First-principles data

Compound	Space group	Method	Cell volume per atom [Å3/atom]
V<sub>2</sub>SiN<sub>2</sub>S<sub>2</sub>	P-6m2	LAK	12
ordered W<sub>0.5</sub>Mo<sub>0.5</sub>Pt	P4/mmm	PBEsol	15